## Hf1 S1 Se7 Zr3 [C2, monoclinic]
DFT (PBE) results
remark: doubtful: it includes the strain energy of another functional's geometry
ΔH_mix relative to HfZr₃S₈ (C222) and HfZr₃Se₈ (C222): -3.416 meV/atom